Formula	Space group	Case	Functional	Remark	Result
ZnO (zinc monoxide)	P3m1	under biaxial strain of -1.2% in the (0001) plane	Tersoff (force field)	-	energy relative to the unstrained structure 2.382 meV per atom; ⟨σ∥⟩ (tension positive) -2.729 GPa
HfK2H6	P-62m	(0001)-plane biaxial strain: +1.5%, cell clamped out of plane	PBEsol	-	energy relative to the unstrained structure 1.559 meV per atom; ⟨σ∥⟩ (tension positive) 1.315 GPa
Be3Hg2ZnSe6	P3m1	-	PBEsol	-	elastic stiffness coefficient c44 18.00 GPa; Hill-averaged Poisson ratio 0.328; longitudinal wave speed cL in a polycrystal 3.887 km s⁻¹; polycrystalline shear wave velocity 1.966 km s⁻¹; Debye temperature (elastic) 236.4 K
SnIn4O8	C2/m	-	vdW-DF-C09	doubtful	hole effective mass (harmonic mean over directions) 4.000 m₀